DFT results

Crystal	System	Method	Remark	Result
1,3-diisopropyltriazene adsorbed on α-cristobalite SiO2(101) with 4.9 single silanols per nm²	coverage 0.61 per nm², intact	HSE06-D3//r2SCAN+rVV10	the same calculation in r2SCAN+rVV10 missed its lab check	adsorption energy E_ads (negative = exothermic) -1.08 eV
O2 adsorbed on amorphous HfO2 with 6.7 F per nm²	coverage 0.84 per nm², intact	HSE06-D3//r2SCAN+rVV10	not checked against measurements; one small patch, and a learned potential made the glass; the surface is metastable, as it has a lower form	adsorption energy E_ads (negative = exothermic) -0.22 eV
H2O adsorbed on Si-terminated IrSi(011) (axes b < a < c)	-	rev-vdW-DF2	this method missed its lab check	E_ads (negative if bound) -0.73 eV
CF2 adsorbed on fluorinated bixbyite In2O3(111), with 3.4 bridging F per nm²	coverage 0.56 per nm², intact	rev-vdW-DF2//r2SCAN+rVV10	not checked against measurements; electrons probably enter the slab's conduction band, so it's sensitive to the cell and method; at best metastable, as a reacted form is lower in r2SCAN+rVV10; a bond of the surface opens	adsorption energy E_ads (negative = exothermic) -2.85 eV
Cl2 on β-Si3N4(0001) (6.0 F/nm², 6.0 NH/nm²)	adsorbed without dissociation, 0.67/nm²	HSE06-D3//r2SCAN+rVV10	not checked against measurements	adsorption energy E_ads (negative = exothermic) -0.34 eV
CH3Cl adsorbed at the Al-terminated γ-TiAl(110) surface	-	RPBE//rev-vdW-DF2	the same calculation in rev-vdW-DF2 missed its lab check	E_ads (negative if bound) 0.03 eV; formation energy E_f with respect to gaseous CH4, HCl and H2 0.97 eV
SiH3OC(CH3)(CHC(CH3)(O)) adsorbed on the Ir(211) surface	-	optB88-vdW//rev-vdW-DF2	the same calculation in rev-vdW-DF2 missed its lab check; a lower, chelated state may have been missed; some starts fell apart, so it may be short-lived	E_ads (negative if bound) -2.80 eV; energy of formation from CH4(g), H2O(g), SiH4(g) and H2(g) 2.20 eV
Mo(N(CH3)2)4 adsorbed on Mo(110) precovered with 4.6 H per nm²	1.75 nm² cell	rev-vdW-DF2	this method missed its lab check on clean surfaces	E_ads (negative if bound) -3.81 eV
ZrCp(NMe2)3 adsorbed on Si(110), with one H on each top Si atom	adsorbed without dissociation, 0.80/nm²	rev-vdW-DF2//r2SCAN+rVV10	not checked against measurements	adsorption energy E_ads (negative = exothermic) -0.59 eV
pyridine adsorbed on Si0.5Ge0.5(100), with OH on each dimer's Si and H on its Ge, on alternate sides of the row	adsorbed without dissociation, 0.82/nm²	RPBE-D3//r2SCAN+rVV10	not checked against measurements; one random arrangement of the alloy	adsorption energy E_ads (negative = exothermic) -0.75 eV
CH3 adsorbate on the Al/Ir-terminated IrAl(110) facet	-	r2SCAN+rVV10//rev-vdW-DF2	the same calculation in rev-vdW-DF2 missed its lab check	E_ads (negative if bound) -1.93 eV; ΔE_f [CH4(g)/H2(g) reference] 0.42 eV
Al(N(CH3)2)3 adsorbed on Al-terminated RuAl(100)	-	optB88-vdW//rev-vdW-DF2	the same calculation in rev-vdW-DF2 missed its lab check	E_ads (negative if bound) -3.05 eV; E_form using solid Al and CH4, NH3 and H2 gases as references 1.57 eV
atomic H adsorbed on hydroxylated α-Al2O3(0001), with 5.1 terminal OH and 5.1 bridging OH per nm²	coverage 0.73 per nm²	ωB97M-V//r2SCAN+rVV10	not checked against measurements	adsorption energy E_ads (negative = exothermic) 0.05 eV; adsorption energy with respect to 1/2 H2(g) 2.41 eV
NHNH adsorbate on Ru(10-15)	-	rev-vdW-DF2	this method missed its lab check	E_ads (negative if bound) -3.19 eV; ΔE_f [NH3(g)/H2(g) reference] 0.05 eV
B2H6 adsorbed on a bare InP(110) slab	adsorbed without dissociation, 0.68/nm²	r2SCAN+rVV10	this method missed its lab check	adsorption energy E_ads (negative = exothermic) -0.38 eV
Zr(NEtMe)4 adsorbed on fluorinated β-Ga2O3(010), with 2.9 terminal F and 8.7 bridging F per nm²	adsorbed without dissociation, 0.49/nm²	RPBE-D3//r2SCAN+rVV10	not checked against measurements; the surface is metastable, as it has a lower form; a bond of the surface opens	adsorption energy E_ads (negative = exothermic) -2.71 eV
SiI3CH3 adsorbed on the Si-terminated NbSi2(10-12) surface	-	r2SCAN+rVV10//rev-vdW-DF2	the same calculation in rev-vdW-DF2 missed its lab check; an adsorbed state has a lower form, perhaps behind a barrier	E_ads (negative if bound) -0.78 eV; energy of formation from CH4(g), SiH4(g), HI(g) and H2(g) -2.81 eV
2,4-pentanedione (enol tautomer) on bare Pd(111)	adsorbed without dissociation, 0.95/nm²	r2SCAN+rVV10	this method missed its lab check	adsorption energy E_ads (negative = exothermic) -1.63 eV
CF2 adsorbed on the clean anatase TiO2(101) surface	adsorbed without dissociation, 0.86/nm²	ωB97M-V//r2SCAN+rVV10	not checked against measurements; at best metastable, as a reacted form is lower in r2SCAN+rVV10	adsorption energy E_ads (negative = exothermic) -1.36 eV
H2S on the (111) face of fluorinated bixbyite Y2O3 with 3.1 bridging F/nm²	adsorbed without dissociation, 0.52/nm²	rev-vdW-DF2//r2SCAN+rVV10	not checked against measurements; at best metastable, as a reacted form is lower in r2SCAN+rVV10	adsorption energy E_ads (negative = exothermic) -0.63 eV
MoF6 on O-terminated TiN(111), with 1 ML O in the next-layer N sites and 1/3 of the O atoms capped by H	adsorbed without dissociation, 1.08/nm²	vdW-DF2	not checked against measurements; an idealized termination; a bond of the surface opens	adsorption energy E_ads (negative = exothermic) -2.55 eV
atomic N adsorbed on 4H-SiC(0001), with one H on each top Si atom	coverage of 1.02 nm⁻²	RPBE-D3//r2SCAN+rVV10	not checked against measurements; at best metastable, as a reacted form is lower in r2SCAN+rVV10; a bond of the surface opens	adsorption energy E_ads (negative = exothermic) -1.79 eV; adsorption energy with respect to 1/2 N2(g) 3.27 eV
ZnEt2 adsorbed on GaN(0001), with OH on three in four of the top Ga atoms and H2O on the rest	coverage 0.95 per nm², intact	RPBE-D3//r2SCAN+rVV10	not checked against measurements; the slab has an unscreened polarization field; the surface is metastable, as it has a lower form	adsorption energy E_ads (negative = exothermic) -0.39 eV
aniline adsorbed on a free monolayer of WS2	adsorbed without dissociation, 0.72/nm²	RPBE-D3//r2SCAN+rVV10	not checked against measurements	adsorption energy E_ads (negative = exothermic) -0.69 eV
SiCl4 adsorbed on θ-TaN(0001) whose next N layer is fully replaced by NH	adsorbed without dissociation, 1.12/nm²	vdW-DF2	not checked against measurements; an idealized termination	adsorption energy E_ads (negative = exothermic) -0.40 eV
EtSH adsorbed on hydroxylated wurtzite ZnO(0001), with 5.6 bridging OH per nm²	coverage 0.92 per nm², intact	HSE06-D3//r2SCAN+rVV10	not checked against measurements; the slab has an unscreened polarization field; at best metastable, as a reacted form is lower in r2SCAN+rVV10; a bond of the surface opens	adsorption energy E_ads (negative = exothermic) -0.72 eV
SiH2(NHtBu)2 adsorbed on a free monolayer of MoS2	coverage 0.72 per nm², intact	RPBE-D3//r2SCAN+rVV10	not checked against measurements	adsorption energy E_ads (negative = exothermic) -0.73 eV
BuOH adsorbed on bare RuO2(110)	adsorbed without dissociation, 0.85/nm²	rev-vdW-DF2	the same calculation in r2SCAN+rVV10 missed its lab check	adsorption energy E_ads (negative = exothermic) -2.01 eV
Zr(NEtMe)4 adsorbed on bare CoSi2(111), ending in a Si-Co-Si trilayer	adsorbed without dissociation, 0.91/nm²	r2SCAN+rVV10	not checked against measurements	adsorption energy E_ads (negative = exothermic) -3.97 eV
MoO2Cl2 on the rutile SnO2 (110) surface, bare	adsorbed without dissociation, 0.78/nm²	r2SCAN+rVV10	not checked against measurements; partly dissociated, with a bond stretched by over 18%; depends on the slab's thickness; at best metastable, as a reacted form is lower in r2SCAN+rVV10; a bond of the surface opens	adsorption energy E_ads (negative = exothermic) -2.05 eV
cyclo[CH2CH2CH2CH2CH2] adsorbed on Cu(111)	-	RPBE//rev-vdW-DF2	the same calculation in rev-vdW-DF2 missed its lab check	E_ads (negative if bound) 0.31 eV; ΔE_f [CH4(g)/H2(g) reference] 4.41 eV
adsorption system of TiF4 on hydroxylated ZrO2(-111) (monoclinic phase), 4.5 bridging OH nm^-2	adsorbed without dissociation, 0.75/nm²	rev-vdW-DF2//r2SCAN+rVV10	not checked against measurements; a bond of the surface opens	adsorption energy E_ads (negative = exothermic) -2.54 eV